Simulation summary

crystal, system, method, remark, quadrupole coupling C_Q of ⁷¹Ga [MHz], field-gradient asymmetry η
amorphous InGaZnO4 (cooled at 3 K/ps), "Ga atom (bonded to 4 O; 3.02 Å from the defect) at interstitial H (charge -1; as H on metal; nearest metals Zn at 1.7 Å, Ga at 1.8 Å, Ga at 3.0 Å, Zn at 3.3 Å and Ga at 3.3 Å)", r2SCAN meta-GGA, such values missed their lab check; a learned potential made the glass; usually not the lowest form at this charge; includes a lasting rearrangement of the glass, 19.4, 0.48